DFT (r2SCAN) predicts that LuRh4B4 (space group P42/nmc) has a field gradient Vzz (B) of -0.45 ×10²¹ V/m², a field gradient's asymmetry (B) of 0.47, a quadrupole coupling size (B) of 0.443 MHz and a highest NQR line (B) of 0.230 MHz.
DFT (r2SCAN) gives CaCrCuAs₂ (space group I4̄m2) a field gradient Vzz (Ca) of 0.14 ×10²¹ V/m², a field gradient's asymmetry (Ca) of 0.00, a quadrupole coupling size (Ca) of 0.136 MHz, a highest NQR line (Ca) of 0.029 MHz, a field gradient Vzz (Cr) of 2.17 ×10²¹ V/m² and a field gradient's asymmetry (Cr) of 0.00.
DFT (r2SCAN) predicts that Ba₉PdPt₃ (space group P2₁/m) has a field gradient Vzz (Pd) of -4.95 ×10²¹ V/m², a field gradient's asymmetry (Pd) of 0.59, a quadrupole coupling size (Pd) of 79.0 MHz and a highest NQR line (Pd) of 22.4 MHz.
r²SCAN+U predicts that RbAgPuBr₆ (space group P3̄1c) has a field gradient Vzz (Rb) of -1.90 ×10²¹ V/m², a field gradient's asymmetry (Rb) of 0.17, a quadrupole coupling size (Rb) of 6.13 MHz, a highest NQR line (Rb) of 3.08 MHz, a field gradient Vzz (Ag) of 0.93 ×10²¹ V/m² and a field gradient's asymmetry (Ag) of 0.57.
r²SCAN+rVV10 predicts that NaAcTe₂ (space group R3̄m) has a field gradient Vzz (Te) of -0.69 ×10²¹ V/m² and a field gradient's asymmetry (Te) of 0.00.
DFT (r2SCAN) gives BaAg₂ZnF₈ (space group P1̄) a field gradient Vzz (Ag) of -9.81 ×10²¹ V/m², a field gradient's asymmetry (Ag) of 0.42, a field gradient Vzz (Ba) of 13.5 ×10²¹ V/m², a field gradient's asymmetry (Ba) of 0.84, a quadrupole coupling size (Ba) of 77.3 MHz and a highest NQR line (Ba) of 42.9 MHz.
DFT (r2SCAN) predicts that CsNa(SH)2 (space group I4/m) has a field gradient Vzz (Cs) of 2.82 ×10²¹ V/m², a field gradient's asymmetry (Cs) of 0.00, a quadrupole coupling size (Cs) of 0.234 MHz, a highest NQR line (Cs) of 0.050 MHz, a field gradient Vzz (Na) of -0.67 ×10²¹ V/m² and a field gradient's asymmetry (Na) of 0.00.
r²SCAN+rVV10 predicts that Cs₅P₂I₂ (space group Cmce) has a field gradient Vzz (P) of -8.15 ×10²¹ V/m², a field gradient's asymmetry (P) of 0.22, a field gradient Vzz (I) of 3.67 ×10²¹ V/m², a field gradient's asymmetry (I) of 0.02, a quadrupole coupling size (I) of 61.0 MHz and a highest NQR line (I) of 18.3 MHz.
r²SCAN+rVV10 predicts that Cd₃In₂S₆ (space group R3) has a field gradient Vzz (Cd) of -7.90 ×10²¹ V/m² and a field gradient's asymmetry (Cd) of 0.31.
DFT (r2SCAN) gives Nb₂CoIr₅ (space group Amm2) a field gradient Vzz (Co) of -2.35 ×10²¹ V/m², a field gradient's asymmetry (Co) of 0.29, a quadrupole coupling size (Co) of 23.9 MHz and a highest NQR line (Co) of 5.07 MHz.
DFT (r2SCAN) gives La₃NiPt₂ZnSn₂ (space group Amm2) a field gradient Vzz (Ni) of -2.90 ×10²¹ V/m², a field gradient's asymmetry (Ni) of 0.14, a quadrupole coupling size (Ni) of 11.3 MHz, a highest NQR line (Ni) of 5.69 MHz, a field gradient Vzz (Zn) of -1.89 ×10²¹ V/m² and a field gradient's asymmetry (Zn) of 0.34.
DFT (r2SCAN) gives Ag₂ZnAl₃ (space group P6₃/mmc) a field gradient Vzz (Ag) of -2.83 ×10²¹ V/m², a field gradient's asymmetry (Ag) of 0.00, a field gradient Vzz (Zn) of -5.54 ×10²¹ V/m², a field gradient's asymmetry (Zn) of 0.00, a quadrupole coupling size (Zn) of 16.3 MHz and a highest NQR line (Zn) of 4.90 MHz.
DFT (r2SCAN) gives YCoIn₂ (space group Cmcm) a field gradient Vzz (In) of 8.98 ×10²¹ V/m², a field gradient's asymmetry (In) of 0.32, a quadrupole coupling size (In) of 168 MHz and a highest NQR line (In) of 27.7 MHz.
DFT (r2SCAN) predicts that YZr₂Zn₂ (space group Cmcm) has a field gradient Vzz (Y) of 5.26 ×10²¹ V/m² and a field gradient's asymmetry (Y) of 0.78.
DFT (r2SCAN) predicts that CeCo₄B (space group P6/mmm) has a field gradient Vzz (B) of -0.38 ×10²¹ V/m², a field gradient's asymmetry (B) of 0.00, a quadrupole coupling size (B) of 0.372 MHz and a highest NQR line (B) of 0.186 MHz.
DFT (r2SCAN) predicts that NiPdGaAl (space group P4mm) has a field gradient Vzz (Al) of 0.32 ×10²¹ V/m², a field gradient's asymmetry (Al) of 0.00, a quadrupole coupling size (Al) of 1.13 MHz and a highest NQR line (Al) of 0.340 MHz.